First-principles data

r2SCAN meta-GGA predicts that Ba3Gd4O9 [R3] has a largest atomic moment of 6.83 μB, a magnetisation of 0.00 T and a lead of parallel spins over the best other order of -2 meV per magnetic atom.
r²SCAN+U gives MnAs2O7 [C2] a largest atomic moment of 2.57 μB, a magnetisation of 0.00 T and a lead of parallel spins over the best other order of -7 meV per magnetic atom.
r2SCAN meta-GGA predicts that AuPdPt [P4/nmm, No. 129] has a largest atomic moment of 0.43 μB, a magnetisation of 0.16 T, a size of the spin polarisation at Fermi level of 34 % and a lead of parallel spins over the best other order of 0.0 meV per magnetic atom.
DFT (PBE) predicts that LiMn2FeF8 [Immm] has a largest atomic moment of 4.00 μB, a magnetisation of 0.40 T and a lead of parallel spins over the best other order of -156.1 meV per magnetic atom.